First-principles data

Q: What does HSE06 give for Zn2CdMgS4 (space group I-42m, #121) (+1.5% uniaxial strain along [110], other dimensions held)?
A: The calculated VBM–CBM gap is 3.13 eV.

Q: What does SevenNet-l3i5 (machine-learned potential) give for ZnCuBaAs2 (space group I-4m2, #119)?
A: The V/N is 22.2 Å3/atom.

Q: What does WC give for CdCa3O4 (space group Pmmm, #47) (remark: doubtful: it includes the strain energy of another functional's geometry)?
A: The E_f is -2.57 eV/atom.

Task: estimate the optPBE-vdW result for ScZrN2 (space group P4/mmm) (-1.5% uniaxial strain along [110], other dimensions held).
Answer: lowest ω_opt(Γ) (< 0 if imaginary) 235.2 cm⁻¹

Task: estimate the r2SCAN result for AuAg (space group Pmma, #51).
Answer: V/N 17.4 Å3/atom

Task: estimate the r2SCAN result for In3HfY2 (space group P4/mmm, #123).
Answer: ρλ product along [001] 24.19 10⁻¹⁶ Ω m²

Q: What does r²SCAN+D3(BJ) give for SO2 (space group P2_12_12_1, #19)?
A: The ρ is 2.061 g/cm³, the mean nearest-neighbour (NN) spacing is 1.442 Å, the smallest first-neighbour distance of oxygen is 1.441 Å and the maximum distance from O to its first-shell neighbors is 1.445 Å.
In the lab, SO2 (phase not stated) shows a density of 1.928 g/cm³ (82 K).

Q: What does PBEsol give for Sn2Ni2ScLa (space group P-3m1, #164) (at 1 GPa)?
A: The V/N is 20.1 Å3/atom.

Task: estimate the LDA result for ZnRhZrMg (space group F-43m, #216).
Answer: bulk elastic modulus 135 GPa

Task: estimate the DD-r²SCANH result for Al4InP3As2 (space group R3m, #160) (at 1.5 GPa).
Answer: calculated smallest direct gap 2.974 eV

Q: What does PBEsol give for GaAuS2 (space group R-3m, #166)?
A: The E_f is -0.41 eV/atom.

Q: What does HSE06 give for In2PdBa (space group Cmcm, #63)?
A: The E_f is -0.66 eV/atom.